First-principles data

r²SCAN on HSE06 geometries run on 4H-SiC [P63mc], N on C's site next to P on C's site, 4H polytype, charge +1, spin 1/2, on the hexagonal site of C and the hexagonal site of C, about C1 symmetry, nucleus: C with 4 Si at 1.87 to 1.89 Å, 3.26 Å from the atom with the most spin (remark: sensitive to the k-mesh; rough, as it's sensitive to the k-mesh; in a test radical the isotropic part was over 25% off the all-electron value) finished: isotropic ¹³C hyperfine coupling constant = 27.4 MHz, dipolar ¹³C hyperfine coupling constant T (A∥ = a_iso + 2T) = 1.89 MHz
HSE06 run on zincblende SiGe, vacancy on the Si sublattice paired with C substituting for Si, an ordered alloy, charge +1, spin 1/2, about Cs symmetry, nucleus: C with 4 Ge at 2.07 to 2.09 Å, part of the defect, 2.07 Å from the atom with the most spin (remark: sensitive to the k-mesh) finished: isotropic ¹³C hyperfine coupling constant = 27.5 MHz, dipolar ¹³C hyperfine coupling constant T (A∥ = a_iso + 2T) = 5.15 MHz, site spin magnetisation (Voronoi-cell integration) = 0.058 electrons, spin-up minus spin-down s occupation in the atom's PAW sphere = 0.004 electrons, spin-up minus spin-down p occupation in the atom's PAW sphere = 0.026 electrons
DD-PBE0 on HSE06 geometries run on C [Fd-3m], Cl on C's site, charge +2, spin 1/2, about C3v symmetry, nucleus: C with 4 C at 1.48 to 1.55 Å, 1.48 Å from the atom with the most spin, mean of 3 alike finished: isotropic ¹³C hyperfine coupling constant = -18.9 MHz, dipolar ¹³C hyperfine coupling constant T (A∥ = a_iso + 2T) = 0.97 MHz, site spin magnetisation (Voronoi-cell integration) = -0.003 electrons
r²SCAN on HSE06 geometries run on elemental silicon (Si), C–vacancy pair, charge +1, spin 1/2, about C3v symmetry, nucleus: C with 3 Si at 1.91 Å, part of the defect and with the most spin (remark: sensitive to the k-mesh; in a test radical the isotropic part was over 25% off the all-electron value) finished: isotropic ¹³C hyperfine coupling constant = 103 MHz, dipolar ¹³C hyperfine coupling constant T (A∥ = a_iso + 2T) = 45.9 MHz